Compound & Symmetry & System & Method & Result \\
\hline
Fe7Ru2Si9 & P-3m1 & spin-orbit: if heavy & isotropic Eliashberg theory in r2SCAN & Tc (iso. Eliashberg, r2SCAN, incl. any SOC correction) 0.0 K \\
NbWO4 & #65 & - & r2SCAN, from the optical spectrum & plasma frequency of the conduction electrons 4.49 eV \\
Ba3La(BO3)3 & #148 & temperature: 300 & Boltzmann equation in r2SCAN & mean κ_lat at T = 300 K obtained by solving the phonon Boltzmann equation with r2SCAN force constants 0.80 W/m·K; smallest eigenvalue of the κL tensor at 300 K (r2SCAN-BTE) 0.74 W/m·K; κL anisotropy (max/min) at 300 K from the r²SCAN phonon BTE 1.27; mean relative phonon linewidth at 300 K (BTE, r2SCAN) 6.85 %; fractional contribution of intermode tunnelling to κph at T = 300 K from the phonon Boltzmann equation in r2SCAN 46.06 % \\
Cr3Tc2C4 (0001) & #194 & non-spin-polarized & DFT-r2SCAN & electron work function 4.33 eV \\